We ran PBEsol on ordered Ga0.4Al0.6P0.4As0.6 in #44 and found that its harmonic mean of the directional hole effective masses is 0.221 m_e, its arithmetic mean of the Voigt and Reuss shear moduli is 43.65 GPa, its VRH Young's modulus is 110.1 GPa, its VRH Poisson's ratio is 0.262 and its estimated Vickers hardness (empirical correlation) is 6.591 GPa.
We ran PBEsol on a neutral Hf vacancy in HfZrO4 in P21/m (24-atom cell, from the pure elements) and found that its energy of formation is 16.91 eV.
We ran mBJ on Li2SbAsO6 in R3 and found that its electron effective mass m* is 0.61 m_e.
When a two-dimensional crystal of ordered GeS0.5Se0.5 (in-plane strain εxx = εyy = -1.2%) is calculated with SCAN, the VBM depth below vacuum is 4.70 eV.
We ran r2SCAN on the Y-Sc-Cu compound Y3ScCu4 in #229 and found that its bulk elastic modulus is 79 GPa.
We ran SevenNet-0 (machine-learned potential) on the (001) surface of rock-salt HfN in Fm-3m (6.8 Å film) and found that its specific surface energy is 1.33 J m⁻².
When a neutral interstitial hydrogen atom (H_i) in Pd-Au compound PdAu in #166 (32-atom host supercell) is calculated with optB88-vdW, the electronic DOS in a window of about ±0.4 eV centered on the Fermi energy is 0.550 states/eV per atom.
When selenium replacing sulfur (SeS) in pyrite-type NiS2 (6.25% Se doping) is calculated with PBEsol, the a is 5.542 Å, the mean dopant–neighbour distance over the 4 closest atoms is 2.351 Å and the relative change in mean atomic volume is 1.170 %.
We ran PBE on the (11-20) face of ordered In0.5Ga0.5As in #156 (6.2 Å slab) and found that its EA is 4.37 eV.
We ran r2SCAN on TiSiO4 in I41md and found that its density ρ is 4.254 g/cm3, its mean nearest-neighbour distance is 1.788 Å, its a is 6.183 Å, its cell length c is 5.715 Å, its mean nearest-neighbour (NN) distance of titanium for a coordination number of 6 is 1.943 Å and its mean nearest-neighbour (NN) distance of silicon for a coordination number of 6 is 1.810 Å.
We ran PBE on the (11-20) face of La-Cu compound LaCu2 in #191 (10.7 Å slab) and found that its work function Φ is 3.36 eV.
When P substituting for O in Sr2TiGeO6 in Fm-3m (1 in 24) is calculated with PBEsol, the mean dopant–neighbour distance over the 2 closest atoms is 2.182 Å and the relative change in mean atomic volume is 4.366 %.
When the (100) face of MnVSi2 (manganese vanadium silicide) in #4 (4.6 Å slab) is calculated with PBEsol, the VBM depth below vacuum is 4.63 eV.
We ran LDA on CuInSnO4 in Imma and found that its electronic DOS in a window of about ±0.4 eV centered on the Fermi energy is 0.266 states/eV per atom and its highest spin magnetic moment among all atomic sites is 0.000 μB.
We ran PBEsol on the (11-20) face of MgScAlO4 (magnesium scandium aluminum oxide) in #160 (6.5 Å slab) and found that its specific surface energy is 1.29 J m⁻².
When the (11-20) face of rhombohedral FLaO in #166 (8.0 Å slab) is calculated with PBE, the VBM depth below vacuum is 4.76 eV.